| compound | symmetry | system | theory | remark | result |
|---|---|---|---|---|---|
| tetragonal GeTiO3 | P4mm, no. 99 | at a pressure of 16 GPa | AM05 | - | hole effective mass (harmonic mean over directions) 0.505 m0 |
| monoclinic HfCl4 (hafnium tetrachloride) | P2/c, no. 13 | under biaxial strain of +2% in the (001) plane, other dimensions fixed | SCAN | doubtful | hole effective mass (harmonic mean over directions) 1.920 m0 |
| monoclinic BeMg2Te2Se | Cm, no. 8 | - | mBEEF | - | hole effective mass (harmonic mean over directions) 0.540 m0 |
| monoclinic Ca3V2O8 (calcium orthovanadate) | C2/m, no. 12 | uniaxially strained by -1.5% along [010] | DFT (r2SCAN) | - | hole effective mass (harmonic mean over directions) 2.402 m0; ΔE vs. the undeformed cell 1.210 meV per atom; uniaxial normal stress (compression negative) -1.781 GPa |
| WMo2S6 | - | atomically thin sheet, in-plane strain: +3%, biaxial | DFT (r2SCAN) | - | hole effective mass (harmonic mean over directions) 1.831 m0; ΔE vs. the undeformed cell 28.07 meV per atom; average in-plane stress (tensile positive) 4.832 N/m |
| davemaoite (calcium metasilicate) | Pm-3m, no. 221 | - | rMGGAC | doubtful: the run may have ended in a false, metastable or unconverged electronic or spin state | hole effective mass (harmonic mean over directions) 0.880 m0 |
| tetragonal Ba3GeS4 | P4/mmm, no. 123 | - | BEEF-vdW | - | hole effective mass (harmonic mean over directions) 0.446 m0 |
| cubic LiZrIrSi | F-43m, no. 216 | - | DFT-LDA | - | hole effective mass (harmonic mean over directions) 0.653 m0; VRH shear modulus G 86.02 GPa; Hill-averaged Young's modulus 224.2 GPa; C11 264.1 GPa; C12 152.2 GPa |
| chalcopyrite cadmium silicon arsenide | - | uniaxial strain ∥ [001]: +2%, transverse dimensions constant | DFT (r2SCAN) | - | hole effective mass (harmonic mean over directions) 0.152 m0; ΔE vs. the undeformed cell 2.404 meV per atom; uniaxial normal stress (compression negative) 1.748 GPa |
| trigonal Sn2Cd6S7Se | P3m1, no. 156 | - | TASK | - | hole effective mass (harmonic mean over directions) 0.526 m0 |
| magnesium metasilicate post-perovskite | - | uniaxial strain ∥ [100]: +2.4%, transverse dimensions constant | hybrid DFT (HSE06) | doubtful | hole effective mass (harmonic mean over directions) 1.167 m0 |
| triclinic Na3Cu3P2Se2S6 | P1, no. 1 | - | optB88-vdW | doubtful | hole effective mass (harmonic mean over directions) 1.293 m0 |
| monoclinic Na2InFeO4 | P2/m, no. 10 | - | DFT (PBEsol) | doubtful | hole effective mass (harmonic mean over directions) 1.616 m0 |
| triclinic C12H16NiO2Se8 | P-1, no. 2 | fixed C12H16NiO2S8 cell | r²SCAN+D3(BJ) | doubtful | hole effective mass (harmonic mean over directions) 1.873 m0 |
| RbTaBr6 | R-3m | - | DFT (PBEsol) | doubtful: two programs disagree under PBEsol | hole effective mass (harmonic mean over directions) 1.321 m0 |
| hexagonal LaSH | P-6m2, no. 187 | - | DFT (PBEsol) | - | hole effective mass (harmonic mean over directions) 0.405 m0; VRH shear modulus G 54.54 GPa; Hill-averaged Young's modulus 135.3 GPa; C11 171.7 GPa; C12 61.83 GPa |